the gas-phase dissociation Ta(NtBu)H2⁻ → TaH2⁻ + NtBu by ωB97M-V//ωB97X-D3(BJ) (remark: not checked against measurements; a ground state's spin is unsure) → dissociation energy at 0 K 6.27 eV
ionizing electron–GeF(NH2)3 collision in the gas phase that yields the GeF(NH2)2 cation, a neutral NH2 fragment and 2 free electrons by r2SCAN-D4//ωB97X-D3(BJ) (remark: not checked against measurements) → Eth (thermochemical, 0 K) 10.72 eV
adsorbed gold cluster of 2 atoms on the clean Ta-terminated θ-TaN(0001) surface, unreacted on the surface by r2SCAN+rVV10 (remark: this method missed its lab check; the slab's magnetism may be an artefact; the heaped form may be barely stable, or a saddle) → energy of the heaped or upright form less the flat-lying form 2.62 eV
tetragonal (P42/nmc) ZrO2 doped with 12.5 at.% Ce (cation basis), film constrained in plane to the (111) net of the polar phase, biaxially strained by -2%, own lowest-energy orientation, alloy modeled by one Zr28Ce4O64 SQS by LDA (remark: not checked against measurements) → shortest axis of the pseudocubic unit cell 5.052 Å, middle pseudocubic lattice parameter 5.061 Å, long-axis lattice parameter of the pseudocubic cell 5.130 Å
gaseous OsH⁻, triplet, anion of: osmium monohydride by ωB97X-D3(BJ) (remark: a ground state's spin is unsure) → zero-point energy 0.127 eV, ωe 2048 cm⁻¹
pair of neutral Co and Tc atoms in vacuum, lowest-energy electronic solution found, vs. two non-interacting atoms by scalar-relativistic MP2 (remark: not checked against measurements) → interaction potential at an internuclear distance of 0.3 Å 7531.4 eV, interaction potential at an internuclear distance of 0.35 Å 5048.8 eV, interaction potential at an internuclear distance of 0.4 Å 3511.9 eV, interaction potential at an internuclear distance of 0.45 Å 2501.9 eV, interaction potential at an internuclear distance of 0.5 Å 1831.3 eV, interaction potential at an internuclear distance of 0.6 Å 1002.1 eV
non-crystalline In–Ga–Zn oxide with [In]:[Ga]:[Zn] = 5:1:6, In atom (bonded to 4 O and 1 H; to 5 O without the defect; 1.89 Å from the defect) at an O vacancy holding one H (charge +1; as H on metal; the missing O was bonded to 1 In, 1 Ga and 1 Zn; nearest metals Ga at 1.8 Å, In at 2.0 Å, Zn at 2.8 Å, In at 3.4 Å and Zn at 3.7 Å) by r²SCAN (remark: such values missed their lab check, which had only other elements; a learned potential made the glass) → ¹¹⁵In NMR quadrupolar coupling parameter C_Q -247 MHz, ηQ 0.54
loss of F⁻ from gaseous RuF(CO)3⁻ to give Ru(CO)3 by ωB97M-V//ωB97X-D3(BJ) (remark: not checked against measurements; unsure, as CCSD(T) disagrees) → dissociation energy at 0 K 3.44 eV